Calculations on InGaZnO4 (R3m) with Ce on 25% of the Ga sites (3.1×10²¹ cm⁻³) (crystal with Ga and Zn in separate layers, periodic array of neutral dopants, at the undoped r2SCAN lattice, no spin-orbit coupling) with DFT (r2SCAN) (remark: not checked against measurements; its carriers are neither clearly free nor bound) yield a mean energy of the second-lowest minority-spin Ce f level in the conduction band (above the valence band edge) of 4.15 eV, a bottom of the second-lowest minority-spin Ce f level in the conduction band (above the valence band edge) of 3.83 eV, a top of the second-lowest minority-spin Ce f level in the conduction band (above the valence band edge) of 4.70 eV, a filling of the second-lowest minority-spin Ce f level in the conduction band of 0.0 % and a share on Ce of the second-lowest minority-spin Ce f level in the conduction band of 91 %.